Task: estimate the DFT-PBE result for Ti$_2$PbSrO$_6$ [P4mm] (with the lattice vectors of CaPbTi$_2$O$_6$) (remark: without LO-TO splitting).
Answer: top zone-centre optical mode 768 cm⁻¹

Task: estimate the r2SCAN+rVV10 result for CdI2-type NiO$_2$ ((0001) in-plane biaxial strain of -1.5%) (remark: without LO-TO splitting).
Answer: top zone-centre optical mode 699 cm⁻¹

Q: What does PBE+D3(BJ) give for dhcp Al ((0001) in-plane biaxial strain of +3%) (remark: without LO-TO splitting)?
A: The top zone-centre optical mode is 353 cm⁻¹.

Q: What does DFT-PBEsol give for rock-salt TiC [Fm-3m] (remark: without LO-TO splitting)?
A: The top zone-centre optical mode is 540 cm⁻¹.

Task: estimate the DFT-PBE result for GeSe$_2$ [I$\bar{4}$2d] (+1.5% [001] uniaxial strain) (remark: without LO-TO splitting).
Answer: top zone-centre optical mode 282 cm⁻¹

Q: What does RPBE give for GaAuSi [F$\bar{4}$3m] (remark: without LO-TO splitting)?
A: The top zone-centre optical mode is 179 cm⁻¹.

Task: estimate the MACE-MPA-0 (machine-learned potential) result for ε-Ti$_2$N (+3% [100] uniaxial strain) (remark: without LO-TO splitting).
Answer: top zone-centre optical mode 553 cm⁻¹

Q: What does DFT-PBE give for NaNCO [R3m] (uniaxial strain ∥ [0001]: +2.4%, transverse dimensions constant) (remark: without LO-TO splitting)?
A: The top zone-centre optical mode is 2237 cm⁻¹.